crystal  space group  case  theory  surface formation energy [J m-2]
orthorhombic PtSi  Pnma, no. 62  (001) surface plane, 8.9 Å film  r²SCAN  1.6